[DFT (PBEsol)] Co3Si (cobalt silicide) (#194), substitutional antimony impurity at the cobalt site, 1 of 18 replaced: density of states within about 0.4 eV of the Fermi energy = 1.262 states/eV per atom
[HISS] Y4ScS5 (I4/mmm): density of states within about 0.4 eV of the Fermi energy = 0.406 states/eV per atom
[DFT (r2SCAN)] HfZrTi2Si8 (Pm): density of states within about 0.4 eV of the Fermi energy = 0.257 states/eV per atom
[hybrid DFT (HSE06)] La2Ir4AsP3 (P-4m2): density of states within about 0.4 eV of the Fermi energy = 0.300 states/eV per atom